First-principles data

| formula | symmetry | system | theory | remark | mean electron mass [m_e] |
|---|---|---|---|---|---|
| AgLi4Br5 | I4/mmm, No. 139 | - | PBE | - | 0.39 |
| SiGe5N8 | Pm, No. 6 | - | r2SCAN | - | 0.29 |
| Sn3TiS3Se5 | P3m1, No. 156 | +1% biaxial strain in the (0001) plane | PBE+D3(BJ) | doubtful: the gap is so narrow that the bands may be inverted | 0.75 |
| ZnHgS2 | P3m1, No. 156 | - | TASK | - | 0.17 |